Calculated properties

formula & symmetry & functional & remark & average nearest-neighbor distance around Ni (CN = 12) [Å] & average nearest-neighbor distance around Mn (CN = 12) [Å] \\
\hline
Fe3 Mn1 Ni2 Pt6 & C2/m, No. 12 & DFT-r2SCAN & not the ground state & 2.692 & 2.718 \\